Computed values

| compound | case | method | remark | result |
|---|---|---|---|---|
| cubic CsF (100) deposited on cubic Y$_2$O$_3$ (110) | - | r2SCAN+rVV10 | - | interfacial work of separation 0.80 J/m^2; shortest nearest-neighbor distance across the interface 2.22 angstrom; interfacial dipole shift -1.42 eV |
| a-HfSiO$_4$ with a crystalline MoN metal gate, with 2 interfacial O atoms per nm² | - | r2SCAN with HSE06 band edges | a learned potential made the glass; doubtful | p-type SBH 4.006 eV |
| Ti2In5 on N-terminated diamond(001) | - | r2SCAN with HSE06 band edges | this method failed its lab check | n-type SBH 3.58 eV; p-type SBH 1.71 eV |
| bilayer ZrTiS4 | - | r2SCAN+rVV10 | this method failed a lab check: work of separation | work of adhesion 0.296 J/m^2 |
| rhombohedral NaErS$_2$ (0001)/cubic PbSe (111) heterointerface | - | r2SCAN+rVV10 with HSE06 band edges | 4f levels left out | VBO (NaErS$_2$ − PbSe) -1.22 eV |
| Cu (111)/LiNbO$_3$ (11$\bar{2}$0) | - | r2SCAN+rVV10 with HSE06 band edges | - | n-type SBH 0.74 eV |
| GaN/a-Zn$_{0.7}$Zr$_{0.3}$O$_{1.3}$ interface | - | DFT (r2SCAN) | a learned potential made the glass | dielectric film density 5.411 g/cc; gate dielectric optical permittivity ε$_{opt}$ 4.163 |
| Ti$_2$Pd$_3$ deposited on BP (110) | - | DFT (r2SCAN) | - | energy per unit interface area 1.31 J/m^2 |
| K as an interstitial at the interface of SiO2 on Si(001), graded model | 1.69×10¹⁴ per cm² | hybrid DFT (HSE06) | a lone dopant may differ; an idealized interface; this method failed its lab check | segregation energy from bulk Si -5.51 eV |
| I-42d CuAlS2(110) on Fd-3m Si(110), fit 2 | - | r2SCAN+rVV10 with HSE06 band edges | not checked against measurements | VBO (CuAlS$_2$ − Si) -1.24 eV; CBO (CuAlS$_2$ − Si) 0.78 eV |
| Fm-3m PrN(100) on Ia-3 Ho2O3(100) | - | r2SCAN+rVV10 with HSE06 band edges | 4f levels left out | VBO (PrN − Ho$_2$O$_3$) 2.10 eV; CBO (PrN − Ho$_2$O$_3$) -3.02 eV |
| Cu (111)/LaScO$_3$ (001) | - | r2SCAN+rVV10 | this method failed a lab check: a work of adhesion's change between two substrates | interfacial work of separation 1.19 J/m^2; W$_{ad}$ (capped at 2γ_metal) 1.19 J/m^2; θ$_c$ 111 degrees |
| cubic Si (100) deposited on monoclinic Ga$_2$O$_3$ (100) | - | r2SCAN+rVV10 | - | interfacial work of separation 1.13 J/m^2; shortest nearest-neighbor distance across the interface 1.69 angstrom; interfacial dipole shift 0.40 eV |
| crystalline NbWC2 on amorphous ZrO2 with 4.5 O/nm² between them | - | DFT (r2SCAN) | a learned potential made the glass | separated-electrode WF 5.372 eV |
| cubic C (100) deposited on hexagonal Ru (10$\bar{1}$1) | - | r2SCAN+rVV10 | carriers leaked into the film; an idealized interface; this method failed its lab check | inverse interfacial capacitance density in the optical limit -2.2 m²/F; interface contribution to EOT (frozen ions) -0.8 angstrom |
| In0.1875Ga0.8125Sb/AlAs0.1875Sb0.8125 on InAs(001) | - | HSE06+SOC | - | CBO (AlAs$_{0.1875}$Sb$_{0.8125}$ − In$_{0.1875}$Ga$_{0.8125}$Sb) 0.400 eV; VBO (In$_{0.1875}$Ga$_{0.8125}$Sb − AlAs$_{0.1875}$Sb$_{0.8125}$) 0.633 eV; calculated bandgap of In$_{0.1875}$Ga$_{0.8125}$Sb 0.439 eV; calculated bandgap of AlAs$_{0.1875}$Sb$_{0.8125}$ 1.472 eV |
| Fm-3m Pt(111) on R3m Sb2TeSe2(0001) | - | r2SCAN+rVV10 | this method failed a lab check: work of separation | interfacial work of separation 1.45 J/m^2 |
| orthorhombic Nb$_5$B$_6$ (010) on a tetragonal ZrO$_2$ (001) substrate | - | r2SCAN+rVV10 with HSE06 band edges | this method failed a lab check: a barrier's change between two metals on one substrate | n-type SBH 1.33 eV; p-type SBH 4.36 eV |
| Fm-3m Rh(111) on P-6m2 MoP(10-10) | - | r2SCAN+rVV10 | - | interfacial work of separation 4.59 J/m^2; shortest nearest-neighbor distance across the interface 2.24 angstrom; contact potential difference -0.19 eV |
| largely disordered LuTa on amorphous ZrO2 | - | r2SCAN with HSE06 band edges | a learned potential made the glass; doubtful | p-type SBH 4.285 eV |
| LuSi deposited on Si (001) | - | DFT (r2SCAN) | - | energy per unit interface area 1.15 J/m^2 |
| Na(110) on Mo-ended Mo3Si(001) (A15 structure) | - | r2SCAN+rVV10 | - | interfacial work of separation 1.31 J/m^2; W$_{ad}$ (capped at 2γ_metal) 0.53 J/m^2; θ$_c$ 0 degrees; interfacial spacing d 2.07 angstrom |
| ErAu deposited on AlGaN$_2$ (000$\bar{1}$) | - | r2SCAN with HSE06 band edges | this method failed its lab check; 4f levels left out | n-type SBH 1.26 eV; p-type SBH 2.92 eV |
| P4/nmm SmSF(001) on F-43m ZnSe(110) | - | r2SCAN+rVV10 with HSE06 band edges | 4f levels left out | VBO (SmSF − ZnSe) -1.20 eV; CBO (SmSF − ZnSe) -1.51 eV |